Calculated properties

Zr2HfCN2 (space group P3m1) by SevenNet-l3i5 (machine-learned potential) → Voigt–Reuss–Hill shear modulus 128.5 GPa, aggregate Young's modulus Y (VRH) 327.8 GPa, c11 417.9 GPa, c12 168.8 GPa, c13 159.3 GPa, c33 382.7 GPa
Ti2TaVC4 (space group C2/m) by GFN1-xTB (tight binding) → Voigt–Reuss–Hill shear modulus 177.9 GPa, aggregate Young's modulus Y (VRH) 430.2 GPa, polycrystalline Poisson's ratio ν (Hill average) 0.209, polycrystalline longitudinal elastic wave velocity vl 7.330 km s⁻¹, transverse elastic wave velocity in the polycrystal 4.445 km s⁻¹, Debye temperature ΘD from the average sound velocity 712.1 K
PdAuBi4Sb4 (space group C222) by MACE-MPA-0 (machine-learned potential) → Voigt–Reuss–Hill shear modulus 8.74 GPa, aggregate Young's modulus Y (VRH) 24.95 GPa, polycrystalline Poisson's ratio ν (Hill average) 0.427, polycrystalline longitudinal elastic wave velocity vl 2.674 km s⁻¹, transverse elastic wave velocity in the polycrystal 0.956 km s⁻¹, Debye temperature ΘD from the average sound velocity 106.2 K
Sc2O2Se (space group I4/mmm) by MACE-MPA-0 (machine-learned potential) → Voigt–Reuss–Hill shear modulus 30.00 GPa, aggregate Young's modulus Y (VRH) 80.52 GPa, c11 213.2 GPa, c12 47.01 GPa, c13 29.44 GPa, c33 144.8 GPa
In2GaP3 (space group P3m1), on the lattice of In2GaAs3 by r2SCAN → Voigt–Reuss–Hill shear modulus 35.42 GPa, aggregate Young's modulus Y (VRH) 83.37 GPa, c11 92.97 GPa, c12 19.83 GPa, c13 13.99 GPa
elemental selenium (Se) (space group P3121) by vdW-DF-cx → Voigt–Reuss–Hill shear modulus 20.48 GPa, aggregate Young's modulus Y (VRH) 50.50 GPa, c11 41.56 GPa, c12 11.44 GPa, c13 30.92 GPa [measured: Se (amorphous): shear modulus 3.74 GPa (glass, listed for glass transition range), Young's modulus 10 GPa]
ordered WSe0.5Te1.5 (space group P-3m1), P-3m1 order with 20% unlike pairs by PET-OMat-S+D3(BJ) (machine-learned potential) → Voigt–Reuss–Hill shear modulus 33.83 GPa, aggregate Young's modulus Y (VRH) 83.19 GPa, maximum phonon frequency at Γ (simulation cell) 272.8 cm-1, total energy with respect to the P3m1 configuration with 20% unlike-atom pairs 0.067 meV/atom, polycrystalline Poisson's ratio ν (Hill average) 0.229
Ba2TiRuO6 (space group Fm-3m) by SevenNet-l3i5 (machine-learned potential) → Voigt–Reuss–Hill shear modulus 84.52 GPa, aggregate Young's modulus Y (VRH) 215.3 GPa, polycrystalline Poisson's ratio ν (Hill average) 0.274, polycrystalline longitudinal elastic wave velocity vl 6.454 km s⁻¹, transverse elastic wave velocity in the polycrystal 3.601 km s⁻¹, Debye temperature ΘD from the average sound velocity 504.6 K
LiPbAs (space group P42/mmc) by PET-MAD-S 1.6 (machine-learned potential) → Voigt–Reuss–Hill shear modulus 7.67 GPa, aggregate Young's modulus Y (VRH) 21.44 GPa, c11 66.47 GPa, c12 21.42 GPa, c13 25.00 GPa, c33 44.86 GPa
MgZnCl4 (space group P2/m) by PBE+D3(BJ) → Voigt–Reuss–Hill shear modulus 12.50 GPa, aggregate Young's modulus Y (VRH) 31.92 GPa, polycrystalline Poisson's ratio ν (Hill average) 0.277
In4GaAlSb6 (space group P3m1) by r2SCAN (remark: doubtful) → Voigt–Reuss–Hill shear modulus 16.53 GPa, aggregate Young's modulus Y (VRH) 44.30 GPa, c11 65.87 GPa, c12 47.93 GPa, c13 22.55 GPa, c33 97.02 GPa
AlWCo6 (space group P-6m2) by PET-OMat-S (machine-learned potential) → Voigt–Reuss–Hill shear modulus 88.68 GPa, aggregate Young's modulus Y (VRH) 230.7 GPa, c11 319.3 GPa, c12 151.6 GPa, c13 106.7 GPa, c33 369.2 GPa